Relaxed structures from a DFT study of these cases:
- tetrakis(ethylmethylamido)hafnium adsorbed on bare NiSi(010), in the setting Pnma, whose b is the shortest axis
- the reaction Hf(NEtMe)4 → HfC9H24N3* + C3H8N* (Hf(NEtMe)4 = tetrakis(ethylmethylamido)hafnium) on bare NiSi(010), in the setting Pnma, whose b is the shortest axis
- the reaction Hf(NEtMe)4 → C12H31HfN4* + H* (by C-H scission; Hf(NEtMe)4 = tetrakis(ethylmethylamido)hafnium) on bare NiSi(010), in the setting Pnma, whose b is the shortest axis
- the reaction Hf(NEtMe)4 → Hf(NEtMe)3* + NEtMe* (with further changes of bonds; Hf(NEtMe)4 = tetrakis(ethylmethylamido)hafnium) on bare NiSi(010), in the setting Pnma, whose b is the shortest axis

They can include metastable forms and reference structures, such as a clean host or a free molecule. Learned potentials proposed many of the starting structures, and made any amorphous part.

A slab (C12H32HfN4Ni80Si80), relaxed in r2SCAN+rVV10 with the first 64 atoms held:
209
Lattice="15.057 0 0 -1.2938 15.0013 0 0 0 30" pbc="T T F"
Si 0.959 0.353 6
Si 8.488 0.353 6
Si 4.033 0.986 6
Si 11.562 0.986 6
Ni 6.283 1.199 6
Ni 13.811 1.199 6
Ni 0.978 2.612 6
Ni 8.506 2.612 6
Si 4.4 4.103 6
Si 11.929 4.103 6
Si -0.054 4.736 6
Si 7.474 4.736 6
Ni 2.195 4.949 6
Ni 9.724 4.949 6
Ni 4.419 6.363 6
Ni 11.947 6.363 6
Si 0.312 7.853 6
Si 7.841 7.853 6
Si 3.386 8.487 6
Si 10.915 8.487 6
Ni 5.636 8.699 6
Ni 13.164 8.699 6
Ni 0.331 10.113 6
Ni 7.86 10.113 6
Si 3.753 11.604 6
Si 11.282 11.604 6
Si -0.701 12.237 6
Si 6.827 12.237 6
Ni 1.548 12.45 6
Ni 9.077 12.45 6
Ni 3.772 13.863 6
Ni 11.3 13.863 6
Ni 2.463 1.138 7.674
Ni 9.991 1.138 7.674
Ni 4.686 2.552 7.674
Ni 12.215 2.552 7.674
Si 6.936 2.764 7.674
Si 14.464 2.764 7.674
Si 2.482 3.398 7.674
Si 10.01 3.398 7.674
Ni 5.904 4.888 7.674
Ni 13.432 4.888 7.674
Ni 0.599 6.302 7.674
Ni 8.127 6.302 7.674
Si 2.848 6.515 7.674
Si 10.377 6.515 7.674
Si 5.922 7.148 7.674
Si 13.451 7.148 7.674
Ni 1.816 8.639 7.674
Ni 9.344 8.638 7.674
Ni 4.04 10.052 7.674
Ni 11.568 10.052 7.674
Si 6.289 10.265 7.674
Si 13.818 10.265 7.674
Si 1.835 10.898 7.674
Si 9.363 10.898 7.674
Ni 5.257 12.389 7.674
Ni 12.785 12.389 7.674
Ni -0.048 13.802 7.674
Ni 7.48 13.802 7.674
Si 2.202 14.015 7.674
Si 9.73 14.015 7.674
Si 5.275 14.649 7.674
Si 12.804 14.648 7.674
Si 8.358 0.495 9.181
Si 11.706 0.867 9.172
Si 11.796 4.239 9.187
Si 0.069 4.616 9.185
Si 0.184 7.968 9.189
Si 3.519 8.364 9.185
Si 3.619 11.734 9.174
Si 6.957 12.122 9.182
Ni 13.922 1.157 9.338
Ni 6.212 1.283 9.346
Ni 2.291 4.901 9.345
Ni 0.288 10.205 9.335
Ni 3.715 13.967 9.346
Si 1.058 0.295 9.426
Si 3.957 1.072 9.426
Ni 1.073 2.561 9.366
Ni 8.453 2.736 9.403
Si 4.481 4.04 9.42
Si 7.407 4.825 9.406
Ni 9.66 5.045 9.391
Ni 4.506 6.303 9.364
Ni 11.854 6.464 9.437
Si 7.934 7.798 9.414
Ni 5.741 8.646 9.382
Ni 13.091 8.771 9.382
Ni 7.955 10.057 9.388
Si 11.377 11.53 9.431
Si -0.757 12.321 9.413
Ni 9.181 12.395 9.363
Ni 1.489 12.544 9.369
Ni 11.395 13.803 9.38
Si 10.815 8.573 9.469
Ni 10.027 1.164 10.577
Ni 12.227 2.571 10.586
Ni 13.45 4.866 10.64
Ni 0.595 6.299 10.608
Ni 1.833 8.632 10.607
Ni 4.011 10.075 10.584
Ni 5.26 12.396 10.595
Ni 7.466 13.828 10.584
Si 14.451 2.822 10.909
Si 2.808 6.58 10.896
Si 13.541 7.091 10.895
Si 6.223 10.361 10.872
Si 1.909 10.875 10.896
Si 9.68 14.111 10.882
Si 5.345 14.628 10.897
Si 10.15 3.435 10.99
Si 13.871 10.225 11.139
Si 6.906 2.604 11.17
Si 2.396 3.436 11.171
Ni 5.967 4.875 11.223
Ni 8.083 6.391 11.245
Si 5.839 7.172 11.19
Si 9.305 10.881 11.165
Ni 12.883 12.401 11.236
Si 2.255 13.954 11.171
Si 12.77 14.701 11.154
Ni 2.546 1.135 11.264
Ni 4.647 2.625 11.253
Si 10.36 6.345 11.304
Ni 11.572 10.102 11.273
Ni -0.039 13.882 11.253
Ni 9.419 8.587 11.413
Ni 8.845 2.298 12.427
Si 7.967 4.406 12.371
Si 11.233 1.191 12.506
Ni 13.522 1.54 12.525
Si 12.282 3.758 12.53
Ni 1.899 5.294 12.532
Ni 12.259 6.116 12.515
Ni 13.554 8.507 12.533
Ni 5.311 9.05 12.453
Ni 0.694 9.847 12.501
Si 10.997 11.99 12.529
Ni 8.771 12.759 12.452
Ni 4.145 13.587 12.523
Ni 0.768 2.911 12.618
Si 4.09 4.453 12.643
Si -0.38 4.932 12.595
Ni 4.176 6.678 12.604
Si 0.616 7.517 12.552
Si 3.028 8.714 12.571
Ni 7.614 10.417 12.551
Si 4.002 11.263 12.564
Si -0.315 11.977 12.645
Ni 1.889 12.257 12.595
Si 6.463 12.453 12.555
Ni 11.098 14.184 12.557
Si 7.45 14.98 12.557
Si 0.675 0.69 12.671
Si 4.411 0.707 12.672
Ni 6.627 0.95 12.651
Si 7.518 8.167 12.716
Si 11.332 8.283 12.735
Ni 10.126 4.648 12.981
H 9.484 9.847 14.26
H 6.933 5.618 14.363
H 13.118 9.338 14.442
H 5.632 6.796 14.512
N 7.58 7.641 14.572
N 11.141 8.578 14.628
H 9.782 2.007 14.74
Hf 9.704 6.864 14.794
H 10.94 10.685 14.758
C 6.639 6.536 14.874
H 13.414 6.846 14.875
H 6.025 8.997 14.933
H 7.602 9.735 14.918
C 10.341 9.783 14.935
H 8.064 3.869 15.048
N 9.965 4.763 15.029
C 12.521 8.792 15.201
C 7.055 8.864 15.291
H 11.755 3.671 15.404
H 11.948 5.403 15.384
C 8.987 3.819 15.631
C 9.444 2.374 15.711
C 11.267 4.607 15.694
C 13.278 7.575 15.676
H 6.577 6.35 15.946
H 8.605 1.752 16.027
H 14.275 7.891 15.991
H 12.419 9.505 16.024
H 10.004 9.791 15.975
H 10.254 2.24 16.43
H 12.788 7.096 16.522
H 8.756 4.139 16.648
H 11.155 4.64 16.784
N 9.76 7.117 16.84
C 7.072 8.866 16.804
H 8.054 5.88 17.079
H 11.247 8.551 17.144
H 6.599 9.795 17.129
H 6.499 8.045 17.234
H 8.083 8.837 17.201
C 8.854 6.327 17.666
C 10.557 7.958 17.73
H 9.363 5.516 18.199
H 9.893 8.671 18.249
H 11.939 6.395 18.359
H 8.376 6.963 18.423
C 11.348 7.2 18.798
H 12.031 7.887 19.3
H 10.701 6.766 19.56

A slab (C12H32HfN4Ni80Si80), relaxed in r2SCAN+rVV10 with the first 64 atoms held:
209
Lattice="15.057 0 0 -1.2938 15.0013 0 0 0 30" pbc="T T F"
Si 0.959 0.353 6
Si 8.488 0.353 6
Si 4.033 0.986 6
Si 11.562 0.986 6
Ni 6.283 1.199 6
Ni 13.811 1.199 6
Ni 0.978 2.612 6
Ni 8.506 2.612 6
Si 4.4 4.103 6
Si 11.929 4.103 6
Si -0.054 4.736 6
Si 7.474 4.736 6
Ni 2.195 4.949 6
Ni 9.724 4.949 6
Ni 4.419 6.363 6
Ni 11.947 6.363 6
Si 0.312 7.853 6
Si 7.841 7.853 6
Si 3.386 8.487 6
Si 10.915 8.487 6
Ni 5.636 8.699 6
Ni 13.164 8.699 6
Ni 0.331 10.113 6
Ni 7.86 10.113 6
Si 3.753 11.604 6
Si 11.282 11.604 6
Si -0.701 12.237 6
Si 6.827 12.237 6
Ni 1.548 12.45 6
Ni 9.077 12.45 6
Ni 3.772 13.863 6
Ni 11.3 13.863 6
Ni 2.463 1.138 7.674
Ni 9.991 1.138 7.674
Ni 4.686 2.552 7.674
Ni 12.215 2.552 7.674
Si 6.936 2.764 7.674
Si 14.464 2.764 7.674
Si 2.482 3.398 7.674
Si 10.01 3.398 7.674
Ni 5.904 4.888 7.674
Ni 13.432 4.888 7.674
Ni 0.599 6.302 7.674
Ni 8.127 6.302 7.674
Si 2.848 6.515 7.674
Si 10.377 6.515 7.674
Si 5.922 7.148 7.674
Si 13.451 7.148 7.674
Ni 1.816 8.639 7.674
Ni 9.344 8.638 7.674
Ni 4.04 10.052 7.674
Ni 11.568 10.052 7.674
Si 6.289 10.265 7.674
Si 13.818 10.265 7.674
Si 1.835 10.898 7.674
Si 9.363 10.898 7.674
Ni 5.257 12.389 7.674
Ni 12.785 12.389 7.674
Ni -0.048 13.802 7.674
Ni 7.48 13.802 7.674
Si 2.202 14.015 7.674
Si 9.73 14.015 7.674
Si 5.275 14.649 7.674
Si 12.804 14.648 7.674
Si 8.374 0.463 9.196
Si 11.707 0.875 9.195
Si 11.786 4.234 9.173
Si 0.088 4.611 9.181
Si 0.179 7.979 9.178
Si 3.517 8.372 9.186
Si 3.633 11.711 9.187
Si 6.957 12.122 9.19
Ni 11.887 6.469 9.342
Ni 1.489 12.523 9.349
Ni 3.737 13.939 9.344
Si 1.049 0.29 9.393
Si 4.002 1.051 9.375
Ni 13.939 1.157 9.422
Ni 6.238 1.282 9.381
Ni 1.069 2.558 9.405
Ni 8.445 2.703 9.361
Si 4.489 4.029 9.439
Si 7.382 4.817 9.448
Ni 2.302 4.862 9.441
Ni 9.647 5.036 9.373
Ni 4.497 6.299 9.377
Si 7.928 7.797 9.421
Si 10.844 8.579 9.426
Ni 5.734 8.657 9.35
Ni 13.1 8.796 9.367
Ni 7.95 10.062 9.37
Ni 0.275 10.214 9.353
Si 11.371 11.543 9.425
Si -0.771 12.322 9.423
Ni 9.177 12.406 9.351
Ni 11.392 13.809 9.358
Ni 10.017 1.13 10.614
Ni 12.227 2.597 10.588
Ni 13.439 4.912 10.574
Ni 0.575 6.321 10.608
Ni 1.822 8.643 10.6
Ni 4.031 10.066 10.622
Ni 5.276 12.367 10.619
Ni 7.483 13.807 10.624
Si 10.093 3.364 10.893
Si 2.791 6.6 10.89
Si 13.503 7.142 10.897
Si 6.259 10.332 10.909
Si 1.911 10.88 10.905
Si 9.703 14.085 10.91
Si 5.369 14.595 10.901
Si 14.473 2.947 11.006
Ni 2.588 1.068 11.153
Si 6.953 2.706 11.179
Ni 8.116 6.375 11.244
Si 10.41 6.466 11.159
Si 5.86 7.17 11.161
Ni 9.412 8.65 11.248
Si 13.86 10.202 11.175
Si 9.293 10.942 11.17
Ni -0.061 13.87 11.213
Si 2.238 13.854 11.158
Si 12.658 14.617 11.201
Ni 4.644 2.622 11.297
Si 2.29 3.335 11.323
Ni 5.941 4.876 11.304
Ni 11.559 10.138 11.258
Ni 12.867 12.37 11.265
Si 0.622 0.925 12.273
Ni 13.472 1.534 12.447
Si 4.468 0.639 12.504
Ni 8.862 2.349 12.501
Si 12.151 3.784 12.537
Si 14.602 5.108 12.534
Ni 1.899 5.262 12.513
Ni 12.299 6.101 12.514
Si 0.527 7.569 12.517
Si 3.031 8.734 12.545
Ni 5.341 9.014 12.502
Ni 0.696 9.854 12.52
Ni 8.775 12.79 12.535
Ni 4.153 13.549 12.519
Si 8.764 0.012 12.582
Ni 6.649 0.982 12.591
Si 11.18 1.219 12.589
Si 7.846 4.483 12.635
Ni 10.041 4.767 12.578
Ni 4.171 6.691 12.567
Si 7.546 8.198 12.64
Si 11.269 8.229 12.648
Ni 13.469 8.522 12.603
Ni 7.643 10.419 12.602
Si 4.005 11.236 12.603
Ni 1.896 12.219 12.647
Si 6.477 12.441 12.581
Si 4.109 4.433 12.747
Si -0.315 11.977 12.654
Si 10.972 11.958 12.661
Ni 11.026 14.19 12.664
Ni 0.571 3.091 13.029
H 2.918 1.978 14.285
H 6.189 3.221 14.439
H 1.798 0.672 14.549
N 4.352 4.226 14.625
H 4.819 2.178 14.743
H 4.353 6.363 14.697
H 5.965 5.624 14.76
C 2.13 1.635 14.963
N 1.022 2.606 15.005
C 5.271 3.123 15.039
H 14.633 1.1 15.127
H 13.394 3.322 15.132
C 4.929 5.513 15.1
H -0.562 6.713 15.179
Hf 2.155 4.397 15.281
H 1.315 8.328 15.338
H 2.948 7.701 15.526
H -0.263 5.052 15.581
N 1.438 6.248 15.624
C -0.094 1.958 15.73
H 2.562 1.426 15.948
C 0.017 6.081 15.872
C 1.921 7.584 15.874
C 13.768 2.833 16.034
H 4.902 5.569 16.19
H 12.962 2.208 16.423
C 5.638 3.074 16.51
H 0.303 1.547 16.668
H 6.212 2.162 16.684
H 13.993 3.592 16.784
H 6.265 3.913 16.812
H 1.894 7.842 16.941
H 4.749 3.053 17.141
N 2.516 4.064 17.294
C -0.437 6.324 17.306
H 13.553 6.108 17.399
H 3.227 6.054 17.464
H 2.174 2.014 17.57
H -0.287 7.365 17.595
H 0.11 5.687 18.003
C 3.023 5.182 18.082
C 2.321 2.913 18.166
H 0.209 3.176 18.581
H 3.959 4.905 18.59
H 3.238 2.74 18.755
H 2.316 5.507 18.856
C 1.142 3.037 19.129
H 1.053 2.128 19.728
H 1.259 3.873 19.819

A slab (C12H32HfN4Ni80Si80), relaxed in r2SCAN+rVV10 with the first 64 atoms held:
209
Lattice="15.057 0 0 -1.2938 15.0013 0 0 0 30" pbc="T T F"
Si 0.959 0.353 6
Si 8.488 0.353 6
Si 4.033 0.986 6
Si 11.562 0.986 6
Ni 6.283 1.199 6
Ni 13.811 1.199 6
Ni 0.978 2.612 6
Ni 8.506 2.612 6
Si 4.4 4.103 6
Si 11.929 4.103 6
Si -0.054 4.736 6
Si 7.474 4.736 6
Ni 2.195 4.949 6
Ni 9.724 4.949 6
Ni 4.419 6.363 6
Ni 11.947 6.363 6
Si 0.312 7.853 6
Si 7.841 7.853 6
Si 3.386 8.487 6
Si 10.915 8.487 6
Ni 5.636 8.699 6
Ni 13.164 8.699 6
Ni 0.331 10.113 6
Ni 7.86 10.113 6
Si 3.753 11.604 6
Si 11.282 11.604 6
Si -0.701 12.237 6
Si 6.827 12.237 6
Ni 1.548 12.45 6
Ni 9.077 12.45 6
Ni 3.772 13.863 6
Ni 11.3 13.863 6
Ni 2.463 1.138 7.674
Ni 9.991 1.138 7.674
Ni 4.686 2.552 7.674
Ni 12.215 2.552 7.674
Si 6.936 2.764 7.674
Si 14.464 2.764 7.674
Si 2.482 3.398 7.674
Si 10.01 3.398 7.674
Ni 5.904 4.888 7.674
Ni 13.432 4.888 7.674
Ni 0.599 6.302 7.674
Ni 8.127 6.302 7.674
Si 2.848 6.515 7.674
Si 10.377 6.515 7.674
Si 5.922 7.148 7.674
Si 13.451 7.148 7.674
Ni 1.816 8.639 7.674
Ni 9.344 8.638 7.674
Ni 4.04 10.052 7.674
Ni 11.568 10.052 7.674
Si 6.289 10.265 7.674
Si 13.818 10.265 7.674
Si 1.835 10.898 7.674
Si 9.363 10.898 7.674
Ni 5.257 12.389 7.674
Ni 12.785 12.389 7.674
Ni -0.048 13.802 7.674
Ni 7.48 13.802 7.674
Si 2.202 14.015 7.674
Si 9.73 14.015 7.674
Si 5.275 14.649 7.674
Si 12.804 14.648 7.674
Si 8.368 0.469 9.186
Si 11.715 0.864 9.181
Si 11.782 4.242 9.161
Si 0.103 4.611 9.173
Si 0.18 7.983 9.175
Si 3.514 8.368 9.187
Si 3.625 11.721 9.186
Si 6.966 12.117 9.178
Ni 11.889 6.476 9.336
Ni 5.732 8.661 9.343
Ni 9.182 12.404 9.346
Si 1.05 0.289 9.395
Si 3.989 1.061 9.384
Ni 13.941 1.155 9.406
Ni 6.225 1.287 9.38
Ni 1.08 2.555 9.41
Ni 8.436 2.711 9.383
Si 7.382 4.824 9.432
Ni 2.309 4.861 9.44
Ni 9.646 5.041 9.393
Ni 4.498 6.293 9.387
Si 7.926 7.803 9.413
Si 10.845 8.585 9.424
Ni 13.101 8.798 9.363
Ni 7.958 10.062 9.373
Ni 0.274 10.215 9.351
Si 11.374 11.539 9.425
Si -0.772 12.32 9.423
Ni 1.485 12.53 9.36
Ni 11.397 13.803 9.358
Ni 3.723 13.956 9.373
Si 4.491 4.007 9.471
Ni 13.444 4.912 10.54
Ni 10.021 1.12 10.589
Ni 12.235 2.592 10.557
Ni 0.574 6.329 10.604
Ni 1.818 8.638 10.608
Ni 4.032 10.066 10.611
Ni 5.284 12.366 10.592
Ni 7.485 13.807 10.606
Si 10.124 3.347 10.884
Si 2.785 6.6 10.892
Si 13.51 7.148 10.895
Si 6.258 10.338 10.902
Si 1.911 10.87 10.897
Si 9.704 14.079 10.901
Si 5.376 14.6 10.883
Si 14.471 2.933 10.984
Ni 2.582 1.083 11.183
Si 6.893 2.667 11.179
Ni 8.124 6.402 11.238
Si 10.428 6.489 11.157
Si 5.863 7.184 11.158
Si 13.855 10.185 11.177
Si 9.296 10.952 11.173
Ni -0.06 13.875 11.21
Si 2.247 13.926 11.178
Si 12.671 14.625 11.196
Si 2.296 3.356 11.331
Ni 5.937 4.883 11.275
Ni 9.426 8.659 11.253
Ni 11.558 10.141 11.261
Ni 12.86 12.372 11.257
Ni 4.607 2.625 11.422
Si 0.626 0.934 12.292
Ni 13.459 1.544 12.438
Ni 8.837 2.32 12.443
Si 7.92 4.459 12.447
Si 12.202 3.767 12.523
Si 14.598 5.116 12.482
Ni 1.884 5.265 12.498
Ni 12.319 6.092 12.504
Ni 5.335 9.031 12.503
Ni 0.698 9.856 12.522
Ni 8.771 12.798 12.531
Ni 4.154 13.576 12.466
Si 8.715 0 12.57
Ni 6.586 0.966 12.594
Si 11.169 1.195 12.57
Ni 10.092 4.762 12.558
Ni 4.173 6.73 12.555
Si 0.576 7.553 12.567
Si 7.549 8.222 12.632
Ni 13.501 8.502 12.62
Si 3.021 8.755 12.57
Ni 7.638 10.44 12.598
Si 4.016 11.268 12.572
Si -0.323 11.966 12.625
Ni 1.889 12.237 12.609
Si 6.464 12.459 12.574
Ni 11.033 14.185 12.647
Si 4.341 0.686 12.728
Si 11.291 8.229 12.661
Si 10.972 11.957 12.675
Si 4.113 4.5 12.752
Ni 0.582 3.064 13.026
H 6.153 3.346 14.212
H 0.583 14.595 14.159
H 1.985 13.586 14.41
N 3.657 0.654 14.538
H 6.453 5.919 14.466
N 4.28 4.197 14.628
Hf 2.639 2.688 14.832
C 1.465 14.485 14.792
H 14.021 1.461 14.997
C 5.706 3.941 15.015
H 13.79 4.015 14.997
H 0.593 5.752 15.01
H 0.566 0.774 15.07
N 0.523 2.906 15.076
H 4.176 6.295 15.059
H 4.028 14.457 15.067
H 5.626 1.188 15.176
H 2.658 5.438 15.194
C 6.523 5.196 15.283
C 4.878 0.415 15.362
C -0.044 1.597 15.448
H 7.571 4.911 15.388
C 3.729 5.348 15.387
C 14.663 3.929 15.653
H 5.736 3.33 15.915
C 0.199 5.292 15.919
H 6.221 5.692 16.206
C 1.079 14.245 16.244
H 14.473 5.954 16.294
H 0.247 13.538 16.263
H 4.626 0.383 16.418
H -0.13 1.495 16.536
H 3.896 5.206 16.456
H 14.272 3.53 16.598
H 2.06 0.159 16.749
H 0.992 5.246 16.666
H 1.895 13.801 16.813
H 4.862 2.255 16.944
N 2.791 2.722 16.889
H 0.799 3.023 17.431
C 4.059 2.57 17.595
C 1.751 2.856 17.913
H 4.378 3.5 18.08
H 3.968 1.807 18.383
H 2.218 4.919 18.432
H 1.67 1.905 18.465
C 1.978 3.977 18.929
H 1.064 4.127 19.507
H 2.778 3.752 19.634

A slab (C12H32HfN4Ni80Si80), relaxed in r2SCAN+rVV10 with the first 64 atoms held:
209
Lattice="15.057 0 0 -1.2938 15.0013 0 0 0 30" pbc="T T F"
Si 0.959 0.353 6
Si 8.488 0.353 6
Si 4.033 0.986 6
Si 11.562 0.986 6
Ni 6.283 1.199 6
Ni 13.811 1.199 6
Ni 0.978 2.612 6
Ni 8.506 2.612 6
Si 4.4 4.103 6
Si 11.929 4.103 6
Si -0.054 4.736 6
Si 7.474 4.736 6
Ni 2.195 4.949 6
Ni 9.724 4.949 6
Ni 4.419 6.363 6
Ni 11.947 6.363 6
Si 0.312 7.853 6
Si 7.841 7.853 6
Si 3.386 8.487 6
Si 10.915 8.487 6
Ni 5.636 8.699 6
Ni 13.164 8.699 6
Ni 0.331 10.113 6
Ni 7.86 10.113 6
Si 3.753 11.604 6
Si 11.282 11.604 6
Si -0.701 12.237 6
Si 6.827 12.237 6
Ni 1.548 12.45 6
Ni 9.077 12.45 6
Ni 3.772 13.863 6
Ni 11.3 13.863 6
Ni 2.463 1.138 7.674
Ni 9.991 1.138 7.674
Ni 4.686 2.552 7.674
Ni 12.215 2.552 7.674
Si 6.936 2.764 7.674
Si 14.464 2.764 7.674
Si 2.482 3.398 7.674
Si 10.01 3.398 7.674
Ni 5.904 4.888 7.674
Ni 13.432 4.888 7.674
Ni 0.599 6.302 7.674
Ni 8.127 6.302 7.674
Si 2.848 6.515 7.674
Si 10.377 6.515 7.674
Si 5.922 7.148 7.674
Si 13.451 7.148 7.674
Ni 1.816 8.639 7.674
Ni 9.344 8.638 7.674
Ni 4.04 10.052 7.674
Ni 11.568 10.052 7.674
Si 6.289 10.265 7.674
Si 13.818 10.265 7.674
Si 1.835 10.898 7.674
Si 9.363 10.898 7.674
Ni 5.257 12.389 7.674
Ni 12.785 12.389 7.674
Ni -0.048 13.802 7.674
Ni 7.48 13.802 7.674
Si 2.202 14.015 7.674
Si 9.73 14.015 7.674
Si 5.275 14.649 7.674
Si 12.804 14.648 7.674
Si 8.353 0.456 9.2
Si 11.706 0.863 9.185
Si 11.794 4.237 9.167
Si 0.089 4.622 9.181
Si 0.177 7.966 9.179
Si 3.522 8.352 9.165
Si 3.642 11.75 9.179
Si 6.932 12.139 9.206
Ni 11.896 6.469 9.337
Ni 5.747 8.659 9.333
Ni 0.282 10.199 9.342
Ni 9.166 12.401 9.348
Ni 11.381 13.791 9.334
Si 1.072 0.3 9.4
Ni 13.942 1.136 9.427
Ni 6.215 1.278 9.403
Ni 1.057 2.566 9.37
Ni 8.44 2.697 9.378
Si 4.489 4.024 9.437
Si 7.404 4.807 9.412
Ni 2.304 4.869 9.427
Ni 9.657 5.039 9.387
Ni 4.507 6.296 9.371
Si 7.94 7.811 9.411
Si 10.848 8.578 9.423
Ni 13.101 8.787 9.358
Ni 7.945 10.078 9.367
Si 11.363 11.528 9.421
Si -0.744 12.309 9.409
Ni 1.511 12.544 9.395
Ni 3.726 13.975 9.373
Si 3.963 1.069 9.457
Ni 4.052 10.049 10.536
Ni 10.009 1.112 10.601
Ni 12.224 2.584 10.563
Ni 13.443 4.907 10.58
Ni 0.568 6.324 10.621
Ni 1.826 8.623 10.589
Ni 7.465 13.811 10.636
Ni 5.258 12.384 10.676
Si 10.117 3.344 10.88
Si 2.784 6.595 10.876
Si 13.512 7.142 10.91
Si 6.266 10.334 10.905
Si 1.931 10.84 10.867
Si 9.695 14.073 10.905
Si 14.459 2.907 10.954
Si 5.316 14.604 10.963
Si 5.886 7.186 11.132
Ni 2.515 1.139 11.231
Si 6.893 2.631 11.204
Ni 5.971 4.896 11.228
Ni 8.141 6.396 11.229
Si 10.444 6.481 11.159
Si 13.856 10.142 11.168
Si 9.313 10.946 11.167
Ni 12.87 12.33 11.219
Ni -0.012 13.845 11.203
Si 12.56 14.551 11.185
Ni 4.631 2.639 11.284
Si 2.396 3.387 11.298
Ni 9.435 8.651 11.256
Ni 11.56 10.126 11.262
Si 2.35 14.097 11.29
Si 0.541 0.78 12.196
Ni 13.441 1.509 12.416
Si 7.912 4.455 12.44
Ni 8.847 2.329 12.459
Si 12.188 3.763 12.532
Si -0.408 4.989 12.511
Ni 1.901 5.266 12.479
Ni 12.323 6.085 12.526
Ni 4.188 6.749 12.519
Ni 5.33 9.021 12.482
Ni 0.705 9.83 12.498
Si 3.999 11.179 12.494
Ni 1.876 12.268 12.495
Ni 8.789 12.782 12.538
Si 8.744 0.002 12.59
Si 11.154 1.22 12.585
Ni 10.084 4.761 12.556
Si 0.564 7.515 12.601
Si 7.558 8.2 12.63
Ni 13.507 8.488 12.641
Si 3.008 8.741 12.569
Ni 7.667 10.405 12.592
Si -0.313 11.948 12.569
Si 6.521 12.409 12.584
Ni 6.611 0.949 12.676
Si 4.187 4.526 12.671
Si 11.297 8.221 12.674
Si 10.987 11.952 12.679
Ni 4.293 13.43 12.729
Ni 10.972 14.193 12.702
Ni 0.698 2.901 12.862
Si 4.538 0.377 13.461
H 6.271 3.433 14.343
H 6.371 6.065 14.34
Hf 2.995 2.434 14.41
H 1.807 13.041 14.383
N 4.335 4.224 14.497
H 1.55 0.353 14.645
N 3.688 13.928 14.598
H 14.858 0.571 14.774
N 0.926 2.386 14.882
C 5.723 4.094 15.023
H 2.536 5.203 15.04
C 0.764 0.946 15.149
H 13.999 3.06 15.078
H 3.951 6.233 15.128
C 2.621 13.067 15.132
H 5.608 14.63 15.104
H 0.39 5.157 15.153
C 6.446 5.419 15.219
H 3.003 12.043 15.222
C 3.593 5.214 15.31
H 7.504 5.224 15.403
H 5.305 12.939 15.521
C 4.857 13.937 15.488
C -0.121 3.104 15.648
H 5.395 1.432 15.957
H 5.667 3.591 15.985
C 0.197 4.533 16.027
H 6.058 5.971 16.077
H 0.835 0.733 16.219
N 3.431 2.077 16.398
H 3.709 4.961 16.367
C 2.004 13.511 16.45
H 1.688 14.553 16.397
H 14.396 4.963 16.547
H 4.59 14.232 16.505
H 14.749 2.534 16.568
H 1.061 4.587 16.694
H 1.129 12.891 16.657
C 4.748 1.62 16.815
H 1.564 2.431 17.252
H 2.694 13.393 17.286
H 4.664 0.686 17.385
H 5.261 2.339 17.466
C 2.563 2.151 17.57
H 2.487 1.15 18.028
H 3.106 4.143 18.26
C 3.005 3.131 18.656
H 3.952 2.848 19.116
H 2.253 3.156 19.447
